First-principles data

Calculations on the etch step (*Ge)(*Si)Ge(OH)2 + H2O(g) → (*Ge)Ge(OH)3 + *SiH (H2O breaking the Ge-Si back bond; once the site has reacted with 1 H2O) on Si0.5Ge0.5(100)-(2×1), with one H on each dimer atom (at the Ge that starts bonded to O at 1.79, O at 1.80, Si at 2.40 and Ge at 2.44 Å, whose 2.40 Å bond breaks, 1.22 nm² cell) with HSE06-D3(BJ)//r²SCAN+rVV10 with a ωB97M-V cluster correction (remark: not checked against measurements; one random arrangement of the alloy) yield a binding energy of the reactant to the surface (negative if bound) of -0.45 eV and a product energy relative to the separated reactants of -0.03 eV.